DFT results

* L10 PtZn (#123): LAK (remark: not checked against measurements) a-axis ρ₀λ figure of merit in the constant-mean-free-path approximation 12.7 ×10⁻¹⁶ Ω m², c-axis ρ₀λ figure of merit in the constant-mean-free-path approximation 8.08 ×10⁻¹⁶ Ω m², directionally averaged resistivity–mean free path product, constant-λ approximation 10.7 ×10⁻¹⁶ Ω m²
* reaction ZrCl3* → ZrCl2* + Cl* on Si-terminated ZrSi2(021) (axes c < a < b): r2SCAN+rVV10//rev-vdW-DF2 (remark: the same calculation in rev-vdW-DF2 missed its lab check) intrinsic activation energy of the surface step, from the adsorbed reactant 1.02 eV